Ba2TiMnSe6 in No. 164 by HSE06 hybrid DFT (remark: not the ground state) -> total magnetic moment per atom 0.30 Bohr magnetons per atom